DFT results

formula	space group	system	method	workfunction [eV]
Mg5Hg2Ga	I4/mcm, #140	(211) facet	DFT-r2SCAN	3.57
Cr3Al2Ge4	Fdd2, #43	(310) facet	DFT-r2SCAN	4.42
Sc7Ti2TaN10	C2/m, #12	(102) facet	DFT-r2SCAN	2.24
HfTaNi	P4/mbm	(310) surface, no spin	DFT-r2SCAN	3.99